Computed values

ordered Sc0.5In0.5N [R-3m, #166], substitutional Fe impurity at the In site, substitution level 1/8; HSE; calculated electronic gap between occupied and empty levels: 1.738 eV; total spin moment ms of the cell: 5 μ_B; maximum local spin moment: 3.928 μ_B
cubic sodium bismuthide, substitutional Sb impurity at the Bi site, substitution level 1/8; PBE+D3(BJ); calculated electronic gap between occupied and empty levels: 0.000 eV
ordered Zr0.5Ti0.5S2 [P-3m1, #164], substitutional As impurity at the S site (next to 3 Ti), biaxial ε∥ = +1% on (0001), 25% As; LDA; calculated electronic gap between occupied and empty levels: 0.000 eV
GeCSi10 [P1], B substituting for Si (site 7 of 10), 1 in 30; revTPSS; calculated electronic gap between occupied and empty levels: 0.000 eV
ordered In0.875Ga0.125Se [Pm, #6], substitutional P impurity at the Se site (site 8 of 8), 12.5% P substitution; LDA; calculated electronic gap between occupied and empty levels: 0.000 eV
vacancy-ordered double perovskite rubidium hexaiodoplatinate, neutral I self-interstitial, 36-atom simulation cell; HSE (remark: doubtful: the step to a band edge, which was taken from another method's bands, may not hold here); calculated electronic gap between occupied and empty levels: 0.000 eV
In2GaAs3 [I-4m2, #119]; LDA; calculated electronic gap between occupied and empty levels: 0.000 eV
ordered Cd0.2Hg0.8S [Imm2, #44], substitutional As impurity at the S site (next to 2 Cd and 2 Hg), 20% As substitution; GGA-PBEsol; calculated electronic gap between occupied and empty levels: 0.000 eV